Computed values

r2SCAN+SOC gives a W atom occupying a Mo lattice site in double perovskite MoYBa2O6 (on 1 of 4 sublattice sites) (remark: doubtful: it includes the strain energy of another functional's geometry) a substitution energy of -0.72 eV.
PBEsol predicts that a Rh atom occupying a Co lattice site in PtCoIr2 [P4mm] (on 1 of 8 sublattice sites) has a lattice constant a of 2.692 Å, a lattice constant c of 7.478 Å, a mean distance from the doped site to its 12 nearest neighbours of 2.661 Å and a change in volume per atom of 0.858 %.
HSE06 predicts that the (010) surface of CuYO3 [Pbcm] (slab thickness = 6.1 Å) has a surface energy of 1.08 J/m².
r²SCAN gives Ag2GeS3 [Cc] a mean electron effective mass of 0.16 electron masses.
HLE17 predicts that Ag substituting for Al in ScAlO3 perovskite [Pnma] (1 in 8) has a net spin moment of the cell of 2 μB and a largest spin moment on one atom of 0.651 μB.
WC predicts that CoV2 [I4/mcm] has a density of states within about 0.4 eV of the Fermi level of 1.207 states/eV per atom.
r²SCAN gives Ba2NiO4 [Fmmm] (remark: doubtful: a missing or small moment may come from starting with too little spin, or none) a density of states within about 0.4 eV of the Fermi level of 0.873 states/eV per atom.
r2SCAN+D3(BJ)-ATM gives the (100) surface of La3PdGe3 [Imm2] (10.6 Å film) a calculated band gap of 0.00 eV.
rVV10 predicts that a Mg atom occupying a Bi lattice site (next to 6 Te) in Bi2Sb4Se3Te6 [P3m1] (on 1 of 6 sublattice sites) has a calculated gap between filled and empty levels of 0.000 eV.
PBE0-1/3 gives CaC2-III [C2/m] a calculated widest gap near the Fermi level of 4.917 eV and a calculated gap between filled and empty levels of 4.917 eV.
LDA predicts that the (001) surface of aragonite (CaCO3) (slab thickness = 15.9 Å) (remark: doubtful: it includes the strain energy of another functional's geometry) has a surface energy of 0.71 J/m². Measurements on CaCO3 (R-3c) find a surface energy of 0.23 J/m² (single crystal, solid-vapour).
HSE06 gives a Bi atom occupying a Se lattice site (site 1 of 3) in a sheet of PtHf2S3Se3 (on 1 of 9 sublattice sites) a calculated widest gap near the Fermi level of 0.344 eV and a calculated gap between filled and empty levels of 0.000 eV.
PBEsol gives the (100) surface of Cd2Zn3S4Se [Imm2] (3.9 Å film) a surface energy of 0.37 J/m².
TASK predicts that Bi2Sb4SeTe8 [P3m1] has a calculated widest gap near the Fermi level of 0.524 eV and a calculated gap between filled and empty levels of 0.524 eV.
r2SCAN+rVV10 predicts that NiCu3RhTa [R3m] has a formation energy of -0.18 eV per atom.
HSE06 gives the (001) surface of IrBaAs2 [Cmcm] (slab thickness = 11.3 Å) a calculated band gap of 0.00 eV.